DFT results

crystal & system & theory & remark & result \\
\hline
ZnCl$_2$ adsorbed on bare wurtzite-phase ZnO(10$\bar{1}$0) & molecular adsorption, coverage 0.75 nm⁻² & RPBE-D3//r²SCAN+rVV10 & not checked against measurements & ΔE$_{ads}$ (negative means binding) -2.47 eV \\
AlH$_2$Cl on the Al/Ir-terminated (110) surface of IrAl & - & rev-vdW-DF2 & this method missed its lab check; a bond is so stretched that an adsorbate may be little more than its pieces & binding energy to the surface (negative if bound) -3.61 eV; ΔE$_f$ (vs. Al(s), HCl(g), H$_2$(g)) -3.79 eV \\
atomic O adsorbed on fluorinated MgO(111), with 13.1 bridging F per nm² & coverage 1.09 per nm² & ωB97M-V//r²SCAN+rVV10 & not checked against measurements; a bond of the surface opens & ΔE$_{ads}$ (negative means binding) -0.45 eV; ΔE$_{ads}$ relative to ½ O$_2$(g) 2.23 eV \\
SiF$_4$ surface species on a NbSi$_2$(10$\bar{1}$2) slab with silicon termination & - & rev-vdW-DF2 & this method missed its lab check & binding energy to the surface (negative if bound) -0.22 eV; formation energy relative to HF(g), SiH$_4$(g) and H$_2$(g) -5.38 eV \\
adsorbed HF on bare Nb(110) & molecular adsorption, coverage 0.81 nm⁻² & r²SCAN+rVV10 & this method missed its lab check; at best metastable, as a reacted form is lower in r2SCAN+rVV10 & ΔE$_{ads}$ (negative means binding) -0.42 eV \\
CH$_2$F$_2$/NiAl(110) adsorption system with a bare substrate & molecular adsorption, coverage 1.08 nm⁻² & rev-vdW-DF2 & the same calculation in r2SCAN+rVV10 missed its lab check & ΔE$_{ads}$ (negative means binding) -0.20 eV \\
SiHF3 adsorbed on Si/Ti-terminated Ti5Si3(0001) & - & r²SCAN+rVV10//rev-vdW-DF2 & the same calculation in rev-vdW-DF2 missed its lab check; run without spin, with rev-vdW-DF2's change with spin added; the program warned about an electronic state & binding energy to the surface (negative if bound) -2.10 eV; formation energy relative to HF(g), SiH$_4$(g) and H$_2$(g) -6.26 eV \\
cyclo[C(CH2CH3)CH2CH2CH2CH] adsorbed on Si-terminated NiSi2(111) & - & optB88-vdW//rev-vdW-DF2 & the same calculation in rev-vdW-DF2 missed its lab check & binding energy to the surface (negative if bound) -1.20 eV; formation energy relative to CH$_4$(g) and H$_2$(g) 4.68 eV \\
octafluorocyclobutane adsorbed on hydroxylated hexagonal La2O3(0001), with 10.0 OH per nm² & molecular adsorption, coverage 0.83 nm⁻² & rev-vdW-DF2//r²SCAN+rVV10 & not checked against measurements; one of several forms of this termination; the surface is metastable, as it has a lower form; a bond of the surface opens & ΔE$_{ads}$ (negative means binding) -0.35 eV \\
BF3 adsorbed on bare Cu2O(111) & coverage 0.81 per nm², intact & ωB97M-V//r²SCAN+rVV10 & not checked against measurements & ΔE$_{ads}$ (negative means binding) -1.59 eV \\
GaEt3 adsorbed on fluorinated α-Al2O3(0001), with 15.3 bridging F per nm² & molecular adsorption, coverage 0.73 nm⁻² & RPBE-D3//r²SCAN+rVV10 & not checked against measurements & ΔE$_{ads}$ (negative means binding) -0.59 eV \\
SiCl$_4$(ads) on bare β-phase Si$_3$N$_4$(10$\bar{1}$0) & molecular adsorption, coverage 0.76 nm⁻² & RPA@PBEsol//r²SCAN+rVV10 & not checked against measurements; at best metastable, as a reacted form is lower in r2SCAN+rVV10 & ΔE$_{ads}$ (negative means binding) -0.61 eV \\
PH$_3$ adsorbed on the hydroxylated (010) surface of β-Ga$_2$O$_3$ bearing 5.8 terminal OH/nm² and 5.8 bridging OH/nm² & molecular adsorption, coverage 0.73 nm⁻² & ωB97M-V//r²SCAN+rVV10 & not checked against measurements & ΔE$_{ads}$ (negative means binding) -0.45 eV \\
Al(C2H5)2Br adsorbed on Al-terminated γ-TiAl(110) & - & RPBE//rev-vdW-DF2 & the same calculation in rev-vdW-DF2 missed its lab check; some starts fell apart, so it may be short-lived & binding energy to the surface (negative if bound) -0.46 eV; E$_f$ (vs. Al(s), HBr(g), CH$_4$(g), H$_2$(g)) 1.67 eV \\
CHF3 adsorbed on bare RuAl(110) & coverage 1.00 per nm², intact & rev-vdW-DF2 & the same calculation in r2SCAN+rVV10 missed its lab check & ΔE$_{ads}$ (negative means binding) -0.19 eV \\
BuNH2 adsorbed on hydroxylated monoclinic ZrO2(-111), with 4.5 bridging OH per nm² & molecular adsorption, coverage 0.75 nm⁻² & RPBE-D3//r²SCAN+rVV10 & not checked against measurements; a bond of the surface opens & ΔE$_{ads}$ (negative means binding) -1.52 eV \\